r²SCAN predicts that hexagonal ordered Zr0.5Ti0.5Pt3 [P63/mmc, No. 194] has a V/N of 15.7 Å³/atom.

r²SCAN predicts that tetragonal SnGaRh2Ca [P4/nmm, No. 129] has a V/N of 19.6 Å³/atom.